Computed values

With MACE-MPA-0 (machine-learned potential), we obtain for TaPt₇Si₈ (Pm) (remark: without LO-TO splitting) a highest Γ-point phonon frequency of 376 cm^-1. Calculations on Sr₂AgGaO₄ (P4/mmm) (+4.5% [110]/[001] shear strain) with HSE06@PBE yield a computed band gap of 2.9 eV.